MgMn2O4 [Fddd]
functional: DFT-PBE
total magnetic moment per atom: 0.00 μB per atom
observed: MgMn2O4 (phase not stated): saturation moment per atom = 0.029 μB (4.2 K, approximate)